DFT results

Y grain-boundary diffusion in fcc Rh along the Σ5 (210)[001] symmetric tilt boundary
functional: DFT (PBEsol)
remark: the same calculation in r2SCAN missed its lab check
diffusion barrier of the Y_RhV_Rh pair along [001]: 2.91 eV
migration activation energy Em of interstitial(cy) Y parallel to [1-20]: 2.85 eV